| Crystal | Case | Theory | Remark | Result |
|---|---|---|---|---|
| copper diffusion in bulk face-centered cubic iridium | - | r2SCAN | this method missed its lab check | ΔE_sub of Cu relative to the most stable Cu state there 0.00 eV; energy of the Cu_Ir–V_Ir pair relative to the most stable Cu state there 1.66 eV |
| bare Ru(0001) | band of the bend of CH bonded to two C and Ru (mixed with the bend of CH bonded to two C; the 2nd highest in wavenumber of 6 such; one mode per cell) at the reacting site before the step C5H5* + H* → CpH (earlier: CpH dissociates at a bond to H), 1.0 nm² cell | r²SCAN+rVV10 | not checked against measurements | IIR per cell (E ⊥ surface) 0.0 km/mol |